Compound, Space group, Functional, "Calculated energy gap, corrected for any spin-orbit coupling, minus the depth of the self-trapped hole (STH) state measured from the VBM [eV]"
Ba2TiO3(O2), P2_12_12_1, "derived from HSE06, and from the study of self-trapping (r2SCAN, with the carrier's self-interaction removed), with any spin-orbit correction", 3.30
LaTa3O9, P2_1/m, "derived from HSE06, and from the study of self-trapping (r2SCAN, with the carrier's self-interaction removed), with any spin-orbit correction", 2.24
InAs3O9, Pna21, "derived from HSE06, and from the study of self-trapping (r2SCAN, with the carrier's self-interaction removed), with any spin-orbit correction", 2.32